DFT results

Formula; Space group; System; Theory; Remark; Result
CsCl-type PdAl; -; (110) plane strained biaxially by +1%; MACE-MPA-0 (machine-learned potential); -; min. optical phonon freq. at Γ (imag. as negative) 188.7 cm^-1
Mo6SnS8; R-3; -0.8% biaxial strain in the (10-10) plane; PBEsol; doubtful; N(E) within ~0.4 eV of E_F 0.471 states/eV per atom